First-principles data

compound; symmetry; functional; calculated energy band gap [eV]; measured
Al₂YLuO₆; #26; DD-r²SCANH with spin-orbit coupling; 8.87; -
CaBa₃Br₈; #215; HSE06 hybrid DFT; 5.51; -
TiAlKO₄; #33; r2SCAN meta-GGA; 5.22; -
InSbCl₆; #146; HSE06 hybrid DFT; 4.12; -
AlCs₂H₅; #123; QSGW; 5.37; -
AuRb; #221; r2SCAN meta-GGA; 0.53; -
kesterite ZnCu₂SiS₄; #82; HSE06 hybrid DFT; 2.98; ZnCu2SiS4 (α, orthorhombic): band gap = 3.04 eV
RbSO₂F; #11; HSE06 hybrid DFT; 5.73; -